| formula | symmetry | case | functional | substitution energy [eV] |
|---|---|---|---|---|
| Ca6Al2O | C2/m, #12 | S_O defect, 1 in 4 | r2SCAN+D3(BJ) | 2.5 |
| La2VPt3Si4 | P-4m2, #115 | Al_Si defect (site 2 of 3), 1 in 16 | HSE06 | -0.2 |